Calculated properties

Cs3SrPu2Br9 in P-3m1, trigonal / r2SCAN+rVV10 / volume 40.7 Å³/atom
TlInBi in P-6m2, hexagonal / r2SCAN+rVV10 / volume 29.3 Å³/atom
La2Ac3N4 in P-3m1, trigonal / r2SCAN+rVV10 / volume 22.4 Å³/atom
Mg3Pd5 in Cmmm / r2SCAN / volume 15.4 Å³/atom
Ti2GaC in R-3m, rhombohedral / r2SCAN / volume 13.6 Å³/atom
Sc12Co6Rh in Im-3, cubic / r2SCAN / volume 18.4 Å³/atom
C2H6GaI3Se in P21/c, monoclinic / r2SCAN+rVV10 / volume 20.3 Å³/atom
CoAl2 in Fddd, orthorhombic / r2SCAN / volume 13.5 Å³/atom
C16H22CdN4O8 in P-1, triclinic / r2SCAN+rVV10 / volume 9.1 Å³/atom
Na3Mn4F12 in Im-3 / r2SCAN+U / volume 13.2 Å³/atom
NiTi2S4 in Cm, monoclinic / r2SCAN / volume 17.1 Å³/atom
FeCoRuSi in F-43m / r2SCAN / volume 11.9 Å³/atom